{"compound": "Sr2SnVO6", "space_group": "P21/c", "system": "(111) surface, ending in O (out of 4 O) over 3 O (out of 4 O) and O", "method": "r2SCAN+U", "average surface stress (f_xx + f_yy)/2 (positive in tension) [N/m]": -0.7}
{"compound": "A15 Cr3Ge", "system": "dilute germanium-site carbon", "method": "r2SCAN", "ΔH_soln (at solute saturation) [eV]": 3.25, "solute relaxation volume [Å³ per solute atom]": -4.4, "impurity magnetic moment [μ_B]": 0.1}